First-principles data

monoclinic Li3Ba2NbN4 (lithium barium niobium nitride) (C2/c), (001) facet, 4.8 Å thick layer
functional: r²SCAN
valence band maximum below the vacuum level: 2.42 eV